Computed values

DFT (PBEsol) run on Cs3TeO4F in P-43m finished: E_f = -1.73 eV atom⁻¹
PET-OMat-S (machine-learned potential) run on HfTaInAl in P4mm finished: E_f = -0.12 eV atom⁻¹